First-principles data

At the r2SCAN+rVV10 with HSE06 band edges level, ScF<sub>3</sub> (110) deposited on WSe<sub>2</sub> (0001) shows a valence offset (film less substrate) of -7.81 eV and a conduction offset (film less substrate) of -0.430 eV.
According to r2SCAN+rVV10 with HSE06 band edges, KF (100) deposited on K<sub>3</sub>AuO (110), coincidence cell 2 has a valence offset (film less substrate) of -4.74 eV and a conduction offset (film less substrate) of 2.25 eV.